Simulation summary

crystal & symmetry & method & result \\
\hline
Ca$_2$Zn & C2/m & r²SCAN & ⟨V$_{Bader}$⟩(Ca) 23.2 Å³; ⟨V$_{Bader}$⟩(Zn) 49.0 Å³ \\
InHfS$_2$ & R$\bar{3}$m & r²SCAN & Fermi-level DOS including spin-orbit effects 0.39 per eV per atom \\
LaMg2Cu2 & C2/m & r²SCAN & size of the Mg NMR quadrupolar coupling C$_Q$ 6.85 MHz; max. NQR freq. (Mg) 2.05 MHz; EFG V$_{zz}$ (Cu) 5.84 ×10²¹ V/m²; quadrupole asymmetry parameter for copper 0.05; size of the Cu NMR quadrupolar coupling C$_Q$ 31.1 MHz; max. NQR freq. (Cu) 15.5 MHz \\
KAgPu$_2$Cl$_8$ & P2/m & HSE & calculated electronic band gap 3.47 eV \\
Ta2Mn3Sn & P63/mmc & r²SCAN & plasma frequency 1.47 eV; square root of the mean-square Fermi velocity 1.61 ×10⁵ m/s; bulk resistivity × electron mean free path 39.0 ×10⁻¹⁶ Ω m²; lowest Drude plasma frequency 1.46 eV; largest principal plasma frequency 1.49 eV; best-axis ρλ 37.8 ×10⁻¹⁶ Ω m² \\
Pd$_6$AgZn$_2$ & Fmmm & r²SCAN & bulk resistivity times mean free path along the axis where the product is largest 11.2 ×10⁻¹⁶ Ω m² \\
Ta4V2Si5 & Ibam & r²SCAN & unscreened Drude plasma frequency ħω_p 2.86 eV; minimum principal-axis bare plasma energy ħω_p,min 2.20 eV; energy of the lowest-lying plasmon 21.08 eV; solar absorptivity of the opaque material 44 %; visible transmittance T$_{vis}$ at a film thickness of 10 nm 25 %; spectral width of the indefinite-permittivity range 0.00 eV \\
MnCr$_2$SbO$_8$ & Cmmm & r²SCAN+U & magnetization 0.19 T; spin polarization at the Fermi level 100 % \\